At the PBEsol + Landauer transport level, C solute at the bcc W Σ17(530)[001] STGB (interstitial, 1.14 solute atoms per nm²) (remark: the same calculation in r2SCAN missed its lab check on pure metals' clean boundaries; may not be converged) shows a specific resistance added to the clean boundary's of -0.18 fΩ m², a specific resistance of 1.22 fΩ m², a mean electron reflection probability of 52.9 % and a Landauer conductance per area of 0.4349 ×10¹⁵ S/m².
At the PBEsol + Landauer transport level, Mg at the Σ7(321)[-111] symmetric tilt GB in fcc Cu (substituting for Cu, 4.18 solute atoms per nm²) (remark: the same calculation in r2SCAN missed its lab check on pure metals' clean boundaries; the solute changed the boundary's structure; may not be converged) shows a specific resistance added to the clean boundary's of -0.007 fΩ m², a specific resistance of 0.148 fΩ m², a mean electron reflection probability of 14.5 % and a Landauer conductance per area of 0.9795 ×10¹⁵ S/m².